Computed values

When low cristobalite (silica) (+2% strain along [110], no Poisson relaxation) is calculated with BKS (force field), the elastic strain energy is 1.056 meV/atom and the applied uniaxial stress (σ > 0 for tension) is 1.286 GPa.
We ran SevenNet-0+D3(BJ) (machine-learned potential) on Zn<sub>2</sub>SSe (P-4m2) (-1.6% biaxial strain parallel to (001)) and found that its elastic strain energy is 2.344 meV/atom and its mean in-plane stress (negative in compression) is -1.119 GPa.
We ran MEAM (force field) on wurtzite AlN (P63mc) (-0.8% uniaxial strain along [0001]) and found that its elastic strain energy is 0.502 meV/atom and its applied uniaxial stress (σ > 0 for tension) is -1.889 GPa.
When RuCoPdNi (Pmmm) (+1.5% biaxial strain parallel to (001)) is calculated with PET-OMat-S (machine-learned potential), the elastic strain energy is 4.634 meV/atom and the mean in-plane stress (negative in compression) is 3.750 GPa.
We ran PBEsol on In<sub>2</sub>Ga<sub>2</sub>P<sub>3</sub>Sb (Amm2) (+2% biaxial strain parallel to (010)) and found that its elastic strain energy is 7.508 meV/atom and its mean in-plane stress (negative in compression) is 2.450 GPa.
We ran MACE-MPA-0 (machine-learned potential) on Ti4HgPbC2 (P-6m2) (+0.5% biaxial strain in the (11-20) plane) and found that its elastic strain energy is 0.611 meV/atom and its mean in-plane stress (negative in compression) is 1.272 GPa.
We ran PET-OMat-S+D3(BJ) (machine-learned potential) on Cd<sub>2</sub>PI (R3m) ((0001) in-plane biaxial strain of +1.5%, no out-of-plane cell relaxation) and found that its elastic strain energy is 4.220 meV/atom and its mean in-plane stress (negative in compression) is 1.370 GPa.
We ran CHGNet 0.3.0 (machine-learned potential) on TiVO<sub>4</sub> (Pmmm) (-0.5% biaxial strain parallel to (001)) and found that its elastic strain energy is 0.655 meV/atom and its mean in-plane stress (negative in compression) is -2.015 GPa.